Simulation summary

formula & symmetry & case & theory & result \\
\hline
ZnCa$_{4}$Ba & P4/mmm, #123 & - & r²SCAN & Ba quadrupolar asymmetry parameter η$_{Q}$ 0.00; Zn quadrupolar asymmetry parameter η$_{Q}$ 0.00 \\
PtLa$_{2}$CaBa & P4/mmm, #123 & - & r²SCAN & La quadrupolar asymmetry parameter η$_{Q}$ 0.23 \\
IrCa$_{3}$Ba & Pm$\bar{3}$m, #221 & 193Ir Mössbauer spectrum & r²SCAN & Ir quadrupolar asymmetry parameter η$_{Q}$ 0.00 \\
InZn$_{2}$Ir$_{2}$RhY$_{3}$ & Amm2, #38 & - & r²SCAN & Rh quadrupolar asymmetry parameter η$_{Q}$ 0.14; EFG tensor eigenvalue V$_{zz}$ for Ir 23.9 ×10²¹ V/m²; Ir quadrupolar asymmetry parameter η$_{Q}$ 0.03; size of the Ir NMR quadrupolar coupling C$_{Q}$ 473 MHz; max. NQR freq. (Ir) 236 MHz \\
Au$_{8}$Pd$_{2}$Mg & Immm, #71 & - & r²SCAN & Pd quadrupolar asymmetry parameter η$_{Q}$ 0.05 \\
Ni6PdPt12 & R-3 & - & r²SCAN & Ni quadrupolar asymmetry parameter η$_{Q}$ 0.47 \\
ordered Hf$_{0.5}$Zr$_{0.5}$Au$_{3}$ & C2/m, #12 & - & r²SCAN & Hf quadrupolar asymmetry parameter η$_{Q}$ 0.20 \\
ZrTaIr2 & Pmma & - & r²SCAN & Ta quadrupolar asymmetry parameter η$_{Q}$ 0.23 \\